DFT results

- CmB6 (Pm-3m): DFT (r2SCAN) density 7.47 g/cm³, energy above competing phases -37 meV/atom, cohesive energy 6.32 eV/atom, states at Fermi level 0.16 per eV per atom
- CrTiTaO<sub>6</sub> (Pc): r2SCAN+U density 6.56 g/cm³, energy above competing phases 24 meV/atom
- HfSiSe (P4/nmm): r2SCAN+rVV10 density 8.79 g/cm³, energy above competing phases -63 meV/atom, cohesive energy 5.87 eV/atom, states at Fermi level 0.10 per eV per atom; vs experiment: density = 8.65 g/cm³ (tetragonal, X-ray density)
- Ca<sub>5</sub>MgO<sub>6</sub> (P-3m1): DFT (r2SCAN) density 3.42 g/cm³, energy above competing phases 50 meV/atom, cohesive energy 5.56 eV/atom
- SrMg<sub>23</sub>O<sub>24</sub> (Fmmm): hybrid DFT (HSE06) density 3.70 g/cm³, energy above competing phases 55 meV/atom
- PbPd2Sm (P63/mmc, no. 194): DFT (r2SCAN) density 11.04 g/cm³, energy above competing phases 10 meV/atom, states at Fermi level 0.49 per eV per atom
- La2OCl4 (P21/m): DFT (r2SCAN) density 4.37 g/cm³, energy above competing phases 56 meV/atom, cohesive energy 5.32 eV/atom
- Ba4Ta2S9 (P2/c): DFT (r2SCAN) density 4.76 g/cm³, energy above competing phases -14 meV/atom, cohesive energy 5.29 eV/atom
- Li15GdCO7 (Cm): DFT (r2SCAN) density 2.86 g/cm³, energy above competing phases 194 meV/atom, cohesive energy 3.87 eV/atom
- CaPtSn<sub>2</sub> (Immm): DFT (r2SCAN) density 8.11 g/cm³, energy above competing phases 13 meV/atom, cohesive energy 4.33 eV/atom, states at Fermi level 0.34 per eV per atom
- HfPtGe (P6<sub>3</sub>mc): DFT (r2SCAN) density 13.95 g/cm³, cohesive energy 6.26 eV/atom, states at Fermi level 0.187 per eV per atom
- Li<sub>2</sub>PdCu (Fm-3m): DFT (r2SCAN) density 6.12 g/cm³, energy above competing phases 73 meV/atom, cohesive energy 2.97 eV/atom, states at Fermi level 0.24 per eV per atom